Formula & System & Functional & Remark & Gibbs energy of the reactant complex relative to the separated reactants (25 °C) [kJ/mol] & Gibbs energy of the first transition state relative to the separated reactants (Si-O forms and H transfer, 25 °C) [kJ/mol] & Gibbs energy of the first intermediate relative to the separated reactants (adduct, 25 °C) [kJ/mol] & Gibbs energy of the second transition state relative to the separated reactants (2 H transfers, 25 °C) [kJ/mol] & Gibbs energy of the second intermediate relative to the separated reactants (adduct, 25 °C) [kJ/mol] & Gibbs energy of the product complex relative to the separated reactants (25 °C) [kJ/mol] \\
\hline
aqueous cleavage of the Si-N bond of Si(SiH3)2(NH2)-NHSiH3 (a cluster model of silicon-rich nitride) by acid hydrolysis with H3O⁺ & 3 added explicit waters, c(etchant) = 1 mol/L, along the associative path & LC-ωPBE-D3(BJ)/SMD//B3LYP-D4 & this method missed its lab check & -8.8 & 9.3 & 9.3 & 19.3 & -29.8 & -19.9 \\